According to r2SCAN+rVV10, a polar Pca2_1 Hf<sub>0.5</sub>Zr<sub>0.5</sub>O<sub>2</sub>(001) slab between two NbN(110) electrodes held at the same potential (8 cation planes thick, ordered alloy, rock-salt NbN strained to fit the film, abrupt single-domain model, polarization counted from cubic fluorite, planes counted from the interface that the polarization points away from) (remark: not checked against measurements) has a plane-resolved DOS at E = E<sub>F</sub> in cation plane no. 7 of 0.010 per eV per cation and a plane-resolved DOS at E = E<sub>F</sub> in cation plane no. 8 of 0.11 per eV per cation. At the r2SCAN+rVV10 level, a metal-ferroelectric-metal stack of (001)-oriented P4mm PbTiO<sub>3</sub> and Pt(001) electrodes at zero bias (17 cation planes thick, ending in PbO, fcc Pt strained to fit the film, abrupt single-domain model, planes counted from the interface that the polarization points away from) (remark: not checked against measurements) shows a plane-resolved DOS at E = E<sub>F</sub> in cation plane no. 7 of 7.9e-06 per eV per cation, a plane-resolved DOS at E = E<sub>F</sub> in cation plane no. 8 of 2.4e-06 per eV per cation, a plane-resolved DOS at E = E<sub>F</sub> in cation plane no. 9 of 7.6e-07 per eV per cation, a plane-resolved DOS at E = E<sub>F</sub> in cation plane no. 10 of 1.4e-06 per eV per cation, a plane-resolved DOS at E = E<sub>F</sub> in cation plane no. 11 of 2.7e-06 per eV per cation and a plane-resolved DOS at E = E<sub>F</sub> in cation plane no. 12 of 2.3e-05 per eV per cation. At the r2SCAN+rVV10 level, a tetragonal PbTiO<sub>3</sub>(001) film (space group P4mm) between two short-circuited SrO-terminated SrRuO<sub>3</sub>(001) electrodes (17 cation-containing layers counted from one interface to the other in the polarization direction, TiO<sub>2</sub> facing the electrodes, film at -3% equibiaxial strain, cubic SrRuO<sub>3</sub> perovskite strained into registry with it, atomically abrupt, monodomain) (remark: not checked against measurements) shows a plane-resolved DOS at E = E<sub>F</sub> in cation plane no. 7 of 1.4e-07 per eV per cation, a plane-resolved DOS at E = E<sub>F</sub> in cation plane no. 8 of 1.2e-06 per eV per cation, a plane-resolved DOS at E = E<sub>F</sub> in cation plane no. 9 of 7.4e-07 per eV per cation, a plane-resolved DOS at E = E<sub>F</sub> in cation plane no. 10 of 1.6e-05 per eV per cation, a plane-resolved DOS at E = E<sub>F</sub> in cation plane no. 11 of 1.6e-05 per eV per cation and a plane-resolved DOS at E = E<sub>F</sub> in cation plane no. 12 of 0.00020 per eV per cation. At the r2SCAN+rVV10 level, a metal-ferroelectric-metal stack of (001)-oriented P4mm PbTiO<sub>3</sub> and Rh(001) electrodes at zero bias (17 cation planes thick, ending in PbO, fcc Rh strained to fit the film, abrupt single-domain model, planes counted from the interface that the polarization points away from) (remark: not checked against measurements) shows a plane-resolved DOS at E = E<sub>F</sub> in cation plane no. 7 of 1.6e-05 per eV per cation, a plane-resolved DOS at E = E<sub>F</sub> in cation plane no. 8 of 2.7e-06 per eV per cation, a plane-resolved DOS at E = E<sub>F</sub> in cation plane no. 9 of 1.5e-06 per eV per cation, a plane-resolved DOS at E = E<sub>F</sub> in cation plane no. 10 of 2.7e-06 per eV per cation, a plane-resolved DOS at E = E<sub>F</sub> in cation plane no. 11 of 3.2e-06 per eV per cation and a plane-resolved DOS at E = E<sub>F</sub> in cation plane no. 12 of 5.4e-05 per eV per cation. At the r2SCAN+rVV10 level, a short-circuited Al(111)/wurtzite ZnO(0001)/Al(111) capacitor (8 cation planes thick, fcc Al strained to fit the film, single domain, planes counted from the interface that the polarization points away from) (remark: not checked against measurements; an electrode reconstructed; an interface reacted) shows a plane-resolved DOS at E = E<sub>F</sub> in cation plane no. 7 of 0.043 per eV per cation and a plane-resolved DOS at E = E<sub>F</sub> in cation plane no. 8 of 0.13 per eV per cation. At the r2SCAN+rVV10 level, a shorted capacitor of wurtzite AlN (0001) between W(110) electrodes (8 cation planes thick, bcc W strained to fit the film, abrupt single-domain model, polarized from bottom to top, with one N moved from the film's outermost layer into the electrode at the bottom interface, one per 42 Å², neutral cell, planes counted from the interface that the polarization points away from) (remark: not checked against measurements) shows a plane-resolved DOS at E = E<sub>F</sub> in cation plane no. 7 of 0.0043 per eV per cation and a plane-resolved DOS at E = E<sub>F</sub> in cation plane no. 8 of 0.021 per eV per cation. At the r2SCAN+rVV10 level, a shorted capacitor of tetragonal (P4mm) BaTiO3 (001) between Cr(001) electrodes (17 cation planes thick, ending in TiO2, bcc Cr strained to fit the film, abrupt single-domain model, planes counted from the interface that the polarization points away from) (remark: not checked against measurements) shows a plane-resolved DOS at E = E<sub>F</sub> in cation plane no. 7 of 0.00028 per eV per cation, a plane-resolved DOS at E = E<sub>F</sub> in cation plane no. 8 of 5.1e-06 per eV per cation, a plane-resolved DOS at E = E<sub>F</sub> in cation plane no. 9 of 0.00037 per eV per cation, a plane-resolved DOS at E = E<sub>F</sub> in cation plane no. 10 of 1.7e-05 per eV per cation, a plane-resolved DOS at E = E<sub>F</sub> in cation plane no. 11 of 0.0022 per eV per cation and a plane-resolved DOS at E = E<sub>F</sub> in cation plane no. 12 of 0.00011 per eV per cation. At the r2SCAN+rVV10 level, a shorted parallel-plate capacitor made of (0001)-oriented WZ AlN and (111)-oriented, silicon-terminated NiSi<sub>2</sub> electrodes (8 cation planes thick, fluorite-type NiSi2 strained to fit the film, abrupt single-domain model, planes counted from the interface that the polarization points away from) (remark: not checked against measurements; the electrode is strained by up to 5.8%; an electrode reconstructed) shows a plane-resolved DOS at E = E<sub>F</sub> in cation plane no. 7 of 0.0026 per eV per cation and a plane-resolved DOS at E = E<sub>F</sub> in cation plane no. 8 of 0.024 per eV per cation. At the r2SCAN+rVV10 level, an MFM capacitor at V = 0 (film: Pca21 Hf<sub>0.5</sub>Zr<sub>0.5</sub>O<sub>2</sub> (001), both electrodes: Mo (110)) (8 cation planes thick, ordered alloy, bcc Mo strained to fit the film, abrupt single-domain model, polarization counted from cubic fluorite, with 1/2 O added and 1/2 H added for each outermost cation at its top interface, polarized away from the top interface, planes counted from the interface that the polarization points away from) (remark: not checked against measurements) shows a plane-resolved DOS at E = E<sub>F</sub> in cation plane no. 7 of 0.0078 per eV per cation and a plane-resolved DOS at E = E<sub>F</sub> in cation plane no. 8 of 0.16 per eV per cation. At the r2SCAN+rVV10 level, a shorted capacitor of wurtzite Al0.67Sc0.33N (0001) between C-ended TiC(111) electrodes (8 cation planes thick, ordered alloy with zigzag chains of the rarer cation, rock-salt TiC strained to fit the film, single domain, planes counted from the interface that the polarization points away from) (remark: not checked against measurements; the electrode is strained by up to 7.1%; an electrode reconstructed; an interface reacted) shows a plane-resolved DOS at E = E<sub>F</sub> in cation plane no. 7 of 0.0040 per eV per cation and a plane-resolved DOS at E = E<sub>F</sub> in cation plane no. 8 of 0.011 per eV per cation. According to r2SCAN+rVV10, a shorted capacitor of tetragonal (P4mm) BaTiO3 (001) between RuO2-ended SrRuO3(001) electrodes (17 cation planes thick, ending in BaO, cubic perovskite SrRuO3 strained to fit the film, abrupt single-domain model, with La in place of all the outermost cations at its top interface, polarized away from the top interface, reached by spontaneous reversal from the opposite polarity, planes counted from the interface that the polarization points away from) (remark: not checked against measurements) has a plane-resolved DOS at E = E<sub>F</sub> in cation plane no. 7 of 2.5e-06 per eV per cation, a plane-resolved DOS at E = E<sub>F</sub> in cation plane no. 8 of 7.4e-06 per eV per cation, a plane-resolved DOS at E = E<sub>F</sub> in cation plane no. 9 of 2.2e-07 per eV per cation, a plane-resolved DOS at E = E<sub>F</sub> in cation plane no. 10 of 2.1e-05 per eV per cation, a plane-resolved DOS at E = E<sub>F</sub> in cation plane no. 11 of 1.7e-06 per eV per cation and a plane-resolved DOS at E = E<sub>F</sub> in cation plane no. 12 of 0.00032 per eV per cation. At the r2SCAN+rVV10 level, the short-circuited TiN(111)/Pca2_1-Hf<sub>0.5</sub>Zr<sub>0.5</sub>O<sub>2</sub>(001)/TiN(111) heterostructure with each electrode terminated by its Ti plane (8 cation planes thick, ordered alloy, rock-salt TiN strained to fit the film, abrupt single-domain model, polarization counted from cubic fluorite, with 1 O added for each outermost cation at its top interface, polarized away from the top interface, planes counted from the interface that the polarization points away from) (remark: not checked against measurements; the film became distorted at an interface) shows a plane-resolved DOS at E = E<sub>F</sub> in cation plane no. 7 of 0.040 per eV per cation and a plane-resolved DOS at E = E<sub>F</sub> in cation plane no. 8 of 0.28 per eV per cation. At the r2SCAN+rVV10 level, a metal-ferroelectric-metal stack of (001)-oriented P4mm BaTiO<sub>3</sub> and V(001) electrodes at zero bias (16 cation planes thick, ending in TiO2 below and BaO above, bcc V strained to fit the film, abrupt single-domain model, polarized away from the top interface, planes counted from the interface that the polarization points away from) (remark: not checked against measurements; the electrode is strained by up to 5.9%) shows a plane-resolved DOS at E = E<sub>F</sub> in cation plane no. 7 of 0.0030 per eV per cation, a plane-resolved DOS at E = E<sub>F</sub> in cation plane no. 8 of 0.19 per eV per cation, a plane-resolved DOS at E = E<sub>F</sub> in cation plane no. 9 of 0.0023 per eV per cation, a plane-resolved DOS at E = E<sub>F</sub> in cation plane no. 10 of 0.17 per eV per cation, a plane-resolved DOS at E = E<sub>F</sub> in cation plane no. 11 of 0.0024 per eV per cation and a plane-resolved DOS at E = E<sub>F</sub> in cation plane no. 12 of 0.21 per eV per cation. At the r2SCAN+rVV10 level, the short-circuited Ru/wz-Al<sub>0.86</sub>Sc<sub>0.14</sub>N/Ru heterostructure with all layers (0001)-oriented (8 cation planes thick, ordered alloy with zigzag chains of the rarer cation, hcp Ru strained to fit the film, abrupt single-domain model, planes counted from the interface that the polarization points away from) (remark: not checked against measurements) shows a plane-resolved DOS at E = E<sub>F</sub> in cation plane no. 7 of 0.0086 per eV per cation and a plane-resolved DOS at E = E<sub>F</sub> in cation plane no. 8 of 0.042 per eV per cation. At the r2SCAN+rVV10 level, a shorted parallel-plate capacitor made of (0001)-oriented WZ Al<sub>0.75</sub>Y<sub>0.25</sub>N and (111)-oriented, silicon-terminated NiSi<sub>2</sub> electrodes (8 cation planes thick, ordered alloy with zigzag chains of the rarer cation, fluorite-type NiSi2 strained to fit the film, abrupt single-domain model, planes counted from the interface that the polarization points away from) (remark: not checked against measurements) shows a plane-resolved DOS at E = E<sub>F</sub> in cation plane no. 7 of 0.0030 per eV per cation and a plane-resolved DOS at E = E<sub>F</sub> in cation plane no. 8 of 0.025 per eV per cation. At the r2SCAN+rVV10 level, a short-circuited Cu(111)/wurtzite Al<sub>0.86</sub>Sc<sub>0.14</sub>N(0001)/Cu(111) capacitor (8 cation layers thick, ordered alloy with zigzag minority-cation chains, fcc Cu strained to match the film, abrupt interfaces, single domain, layers numbered from the interface the polarization points away from) (remark: not checked against measurements) shows a plane-resolved DOS at E = E<sub>F</sub> in cation plane no. 7 of 0.0049 per eV per cation and a plane-resolved DOS at E = E<sub>F</sub> in cation plane no. 8 of 0.028 per eV per cation. According to r2SCAN+rVV10, a metal-ferroelectric-metal stack of (001)-oriented P4mm PbTiO<sub>3</sub> and Pd(001) electrodes at zero bias (17 cation planes thick, ending in PbO, fcc Pd strained to fit the film, abrupt single-domain model, planes counted from the interface that the polarization points away from) (remark: not checked against measurements) has a plane-resolved DOS at E = E<sub>F</sub> in cation plane no. 7 of 0.00010 per eV per cation, a plane-resolved DOS at E = E<sub>F</sub> in cation plane no. 8 of 1.5e-05 per eV per cation, a plane-resolved DOS at E = E<sub>F</sub> in cation plane no. 9 of 7.9e-06 per eV per cation, a plane-resolved DOS at E = E<sub>F</sub> in cation plane no. 10 of 2.9e-06 per eV per cation, a plane-resolved DOS at E = E<sub>F</sub> in cation plane no. 11 of 6.7e-06 per eV per cation and a plane-resolved DOS at E = E<sub>F</sub> in cation plane no. 12 of 5.4e-05 per eV per cation. According to r2SCAN+rVV10, a shorted capacitor of wurtzite Al0.75Sc0.25N (0001) between Cr(111) electrodes (8 cation planes thick, ordered alloy with zigzag chains of the rarer cation, bcc Cr strained to fit the film, abrupt single-domain model, planes counted from the interface that the polarization points away from) (remark: not checked against measurements; the electrode is strained by up to 7.1%; an electrode reconstructed) has a plane-resolved DOS at E = E<sub>F</sub> in cation plane no. 7 of 0.0056 per eV per cation and a plane-resolved DOS at E = E<sub>F</sub> in cation plane no. 8 of 0.042 per eV per cation. At the r2SCAN+rVV10 level, a shorted capacitor of tetragonal (P4mm) PbTiO3 (001) between VN(001) electrodes (17 cation planes thick, ending in PbO, rock-salt VN strained to fit the film, abrupt single-domain model, planes counted from the interface that the polarization points away from) (remark: not checked against measurements; the electrode is strained by up to 5.3%) shows a plane-resolved DOS at E = E<sub>F</sub> in cation plane no. 7 of 0.0015 per eV per cation, a plane-resolved DOS at E = E<sub>F</sub> in cation plane no. 8 of 0.13 per eV per cation, a plane-resolved DOS at E = E<sub>F</sub> in cation plane no. 9 of 0.0013 per eV per cation, a plane-resolved DOS at E = E<sub>F</sub> in cation plane no. 10 of 0.12 per eV per cation, a plane-resolved DOS at E = E<sub>F</sub> in cation plane no. 11 of 0.0017 per eV per cation and a plane-resolved DOS at E = E<sub>F</sub> in cation plane no. 12 of 0.16 per eV per cation. At the r2SCAN+rVV10 level, a short-circuited Au(111)/wurtzite Al<sub>0.67</sub>Sc<sub>0.33</sub>N(0001)/Au(111) capacitor (8 cation layers thick, ordered alloy with zigzag minority-cation chains, fcc Au strained to match the film, abrupt interfaces, single domain, layers numbered from the interface the polarization points away from) (remark: not checked against measurements; an electrode reconstructed) shows a plane-resolved DOS at E = E<sub>F</sub> in cation plane no. 7 of 0.0063 per eV per cation and a plane-resolved DOS at E = E<sub>F</sub> in cation plane no. 8 of 0.035 per eV per cation. At the r2SCAN+rVV10 level, a metal-ferroelectric-metal stack of (001)-oriented P4mm BaTiO<sub>3</sub> and Pd(001) electrodes at zero bias (16 cation planes thick, ending in TiO2 below and BaO above, fcc Pd strained to fit the film, abrupt single-domain model, polarized toward the top interface, planes counted from the interface that the polarization points away from) (remark: not checked against measurements) shows a plane-resolved DOS at E = E<sub>F</sub> in cation plane no. 7 of 8.7e-06 per eV per cation, a plane-resolved DOS at E = E<sub>F</sub> in cation plane no. 8 of 1.2e-07 per eV per cation, a plane-resolved DOS at E = E<sub>F</sub> in cation plane no. 9 of 2e-06 per eV per cation, a plane-resolved DOS at E = E<sub>F</sub> in cation plane no. 10 of 4.2e-08 per eV per cation, a plane-resolved DOS at E = E<sub>F</sub> in cation plane no. 11 of 3.1e-05 per eV per cation and a plane-resolved DOS at E = E<sub>F</sub> in cation plane no. 12 of 1.8e-06 per eV per cation. According to r2SCAN+rVV10, the short-circuited MoN(0001)/Pca2_1-HfO<sub>2</sub>(001)/MoN(0001) heterostructure with each electrode terminated by its Mo plane (t = 8 cation planes, MoN (NiAs type) strained to film, abrupt, single-domain, P relative to Fm-3m fluorite, planes numbered along +P) (remark: not checked against measurements; the electrode is strained by up to 5.7%) has a plane-resolved DOS at E = E<sub>F</sub> in cation plane no. 7 of 0.0046 per eV per cation and a plane-resolved DOS at E = E<sub>F</sub> in cation plane no. 8 of 0.11 per eV per cation. At the r2SCAN+rVV10 level, a shorted capacitor of wurtzite Zn0.67Mg0.33O (0001) between Nb-ended NbN(111) electrodes (8 cation planes thick, ordered alloy with zigzag chains of the rarer cation, rock-salt NbN strained to fit the film, single domain, planes counted from the interface that the polarization points away from) (remark: not checked against measurements; an interface reacted) shows a plane-resolved DOS at E = E<sub>F</sub> in cation plane no. 7 of 0.014 per eV per cation and a plane-resolved DOS at E = E<sub>F</sub> in cation plane no. 8 of 0.030 per eV per cation. At the r2SCAN+rVV10 level, an MFM capacitor at V = 0 (film: Pca21 HfO<sub>2</sub> (001), both electrodes: V (110)) (8 cation planes thick, bcc V strained to fit the film, abrupt single-domain model, polarization counted from cubic fluorite, planes counted from the interface that the polarization points away from) (remark: not checked against measurements) shows a plane-resolved DOS at E = E<sub>F</sub> in cation plane no. 7 of 0.028 per eV per cation and a plane-resolved DOS at E = E<sub>F</sub> in cation plane no. 8 of 0.29 per eV per cation. At the r2SCAN+rVV10 level, a short-circuited Pt(111)/wurtzite Al<sub>0.67</sub>Sc<sub>0.33</sub>N(0001)/Pt(111) capacitor (8 cation planes thick, ordered alloy with zigzag chains of the rarer cation, fcc Pt strained to fit the film, abrupt single-domain model, with 1/3 H added for each outermost cation at its top interface, polarized toward the top interface, planes counted from the interface that the polarization points away from) (remark: not checked against measurements) shows a plane-resolved DOS at E = E<sub>F</sub> in cation plane no. 7 of 0.0054 per eV per cation and a plane-resolved DOS at E = E<sub>F</sub> in cation plane no. 8 of 0.015 per eV per cation. According to r2SCAN+rVV10, a zero-bias (short-circuit) FE-HfO<sub>2</sub>(001) (Pca2_1) capacitor with two NiO<sub>2</sub>-terminated LaNiO<sub>3</sub>(001) contacts (8 cation planes thick, cubic perovskite LaNiO3 strained to fit the film, abrupt single-domain model, polarization counted from cubic fluorite, planes counted from the interface that the polarization points away from) (remark: not checked against measurements; the electrode is strained by up to 6.6%; an electrode reconstructed) has a plane-resolved DOS at E = E<sub>F</sub> in cation plane no. 7 of 0.0024 per eV per cation and a plane-resolved DOS at E = E<sub>F</sub> in cation plane no. 8 of 0.018 per eV per cation. According to r2SCAN+rVV10, a short-circuited Al(111)/wurtzite Al<sub>0.67</sub>Sc<sub>0.33</sub>N(0001)/Al(111) capacitor (8 cation planes thick, ordered alloy with zigzag chains of the rarer cation, fcc Al strained to fit the film, abrupt single-domain model, with 1 N removed and 1 O added for each outermost cation at its top interface, polarized away from the top interface, planes counted from the interface that the polarization points away from) (remark: not checked against measurements) has a plane-resolved DOS at E = E<sub>F</sub> in cation plane no. 7 of 0.0066 per eV per cation and a plane-resolved DOS at E = E<sub>F</sub> in cation plane no. 8 of 0.048 per eV per cation. At the r2SCAN+rVV10 level, a shorted parallel-plate capacitor made of (0001)-oriented WZ Al<sub>0.67</sub>Sc<sub>0.33</sub>N and (001)-oriented, cobalt-terminated CoAl electrodes (8 cation planes thick, ordered alloy with zigzag chains of the rarer cation, CsCl-type CoAl strained to fit the film, abrupt single-domain model, planes counted from the interface that the polarization points away from) (remark: not checked against measurements) shows a plane-resolved DOS at E = E<sub>F</sub> in cation plane no. 7 of 0.0046 per eV per cation and a plane-resolved DOS at E = E<sub>F</sub> in cation plane no. 8 of 0.020 per eV per cation. According to r2SCAN+rVV10, a shorted capacitor of wurtzite AlN (0001) between LaO-ended LaNiO3(001) electrodes (8 cation planes thick, cubic perovskite LaNiO3 strained to fit the film, abrupt single-domain model, planes counted from the interface that the polarization points away from) (remark: not checked against measurements; an electrode reconstructed) has a plane-resolved DOS at E = E<sub>F</sub> in cation plane no. 7 of 0.0035 per eV per cation and a plane-resolved DOS at E = E<sub>F</sub> in cation plane no. 8 of 0.0098 per eV per cation. At the r2SCAN+rVV10 level, the short-circuited TaN(111)/Pca2_1-ZrO<sub>2</sub>(001)/TaN(111) heterostructure with each electrode terminated by its N plane (8 cation planes thick, rock-salt TaN strained to fit the film, abrupt single-domain model, polarization counted from cubic fluorite, polarity named as it started, planes counted from the interface that the polarization points away from) (remark: not checked against measurements; the film didn't stay uniform, so its phase and any polarization are only the starting ones; an electrode reconstructed) shows a plane-resolved DOS at E = E<sub>F</sub> in cation plane no. 7 of 0.00075 per eV per cation and a plane-resolved DOS at E = E<sub>F</sub> in cation plane no. 8 of 0.020 per eV per cation. According to r2SCAN+rVV10, a shorted capacitor of tetragonal (P4mm) BaTiO3 (001) between TiC(001) electrodes (17 cation planes thick, ending in TiO2, rock-salt TiC strained to fit the film, abrupt single-domain model, planes counted from the interface that the polarization points away from) (remark: not checked against measurements; the electrode is strained by up to 8.2%) has a plane-resolved DOS at E = E<sub>F</sub> in cation plane no. 7 of 7.1e-05 per eV per cation, a plane-resolved DOS at E = E<sub>F</sub> in cation plane no. 8 of 1.4e-06 per eV per cation, a plane-resolved DOS at E = E<sub>F</sub> in cation plane no. 9 of 0.00020 per eV per cation, a plane-resolved DOS at E = E<sub>F</sub> in cation plane no. 10 of 6.8e-06 per eV per cation, a plane-resolved DOS at E = E<sub>F</sub> in cation plane no. 11 of 0.0015 per eV per cation and a plane-resolved DOS at E = E<sub>F</sub> in cation plane no. 12 of 5.1e-05 per eV per cation. At the r2SCAN+rVV10 level, an MFM capacitor at V = 0 (film: Pca21 Hf<sub>0.5</sub>Zr<sub>0.5</sub>O<sub>2</sub> (001), both electrodes: W (110)) (8 cation planes thick, ordered alloy, bcc W strained to fit the film, abrupt single-domain model, polarization counted from cubic fluorite, with 1/2 O removed and 1/2 F added for each outermost cation at its top interface, polarized away from the top interface, planes counted from the interface that the polarization points away from) (remark: not checked against measurements) shows a plane-resolved DOS at E = E<sub>F</sub> in cation plane no. 7 of 0.0083 per eV per cation and a plane-resolved DOS at E = E<sub>F</sub> in cation plane no. 8 of 0.21 per eV per cation.